Formula  Symmetry  Case  Theory  Result
Ga2AlAsTe3  P2221  -  DFT-r2SCAN  ΔEf -0.4 eV atom⁻¹
PbZn15Si8O32  P1  -  r²SCANh  ΔEf -2.2 eV atom⁻¹
Sc5Rh4Si10  P4/mbm  -  DFT-r2SCAN  mean atomic volume 16 Å^3/atom
V20PdSi4C7  Cmm2  -  DFT-r2SCAN  mean atomic volume 11 Å^3/atom
B2 ruthenium monosilicide (211)  -  -  DFT-r2SCAN  surface energy σ 2.0 J/m2
full-Heusler Ni2HfSn  -  -  DFT-r2SCAN  formation energy E_f of the most favorable swap defect between two different elements 2.79 eV
Co2Si3  P-3m1  -  DFT-r2SCAN  bulk modulus K 211 GPa
CsI4  P21/c  -  r²SCAN+rVV10  crystallographic density Dx 4.66 g cm⁻³; energy above the convex hull of competing phases -7 meV per atom; atomisation energy per atom 2.09 eV atom⁻¹
Ag2Ga2Te3S  C2  Si on S's site  r²SCAN+rVV10, against HSE06's band edges  acceptor charge transition level referenced to the VBM 0.66 eV; distance of the deepest charge transition level from the closer band edge 0.66 eV
ZnAlAsSe  Pmm2  -  DFT-HSE06  net magnetic moment μ 0.0 μ_B/atom
Rb2HgSnTe4  I-42m  -  DFT-HSE06  net magnetic moment μ 0.0 μ_B/atom
Hf4AlSi  P4/mcc  -  DFT-r2SCAN  net magnetic moment μ 0.0 μ_B/atom